| formula | space group | system | theory | remark | volume [Å³ per atom] |
|---|---|---|---|---|---|
| TiCr3N4 | No. 221 | - | BEEF-vdW | not the ground state | 9.2 |
| Cd2Zn3S5 | R3m | - | DFT-r2SCAN | - | 21.8 |
| In2PAs | No. 160 | +1% biaxial strain in the (0001) plane | MS1 | - | 27.8 |
| W2IrCu | No. 139 | - | DFT-r2SCAN | - | 14.4 |
| La2Pt2Hg | No. 71 | - | SevenNet-0 (machine-learned potential) | doubtful: it relaxed to a cell whose proportions differ from the given one's by over 8% | 24.7 |
| BaGe2O5 (barium digermanate) | No. 2 | - | rigid-ion Morse (force field) | - | 12.5 |
| Hg3SeTe2 | No. 119 | -1.5% uniaxial strain along [100] | PET-OMAD-S (machine-learned potential) | - | 32.5 |
| TaRuCoZn | No. 216 | - | DFT (LDA) | - | 13.1 |
| ScZr3N4 | No. 221 | - | DFT-r2SCAN | - | 11.9 |
| GeTe3 | P4/mmm | - | DFT-HSE06 | - | 29.5 |
| MgY2F8 | No. 12 | - | DFT-PBEsol | - | 12.9 |
| CuPt3Al8 | Pm-3m | - | OFR2 | - | 16.7 |
| Cu2CdSnSSe3 | No. 8 | +3% uniaxial strain along [010] | optPBE-vdW | - | 25.1 |
| InGaSSe | No. 6 | - | rVV10 | - | 26.5 |
| Ti3W | Immm | - | r²SCAN+D3(BJ)-ATM | - | 16.5 |
| PbMg3SeTe3 | No. 25 | - | DFT-HSE06 | - | 35.0 |